Calculated properties

BaFe2PbO6 in P4/mmm (-2.4% biaxial strain in the (001) plane) was studied in MACE-MPA-0 (machine-learned potential), where its atomic volume equals 12 Å³ per atom.
Within PBE, Nb2HfN3 in No. 12 is found to have an atomic volume of 11 Å³ per atom.
Within PBE+U, Sr3FeGe5O14 in No. 5 is found to have an atomic volume of 14 Å³ per atom.
Within AM05, PbZnTe2 in No. 186 is found to have an atomic volume of 37 Å³ per atom.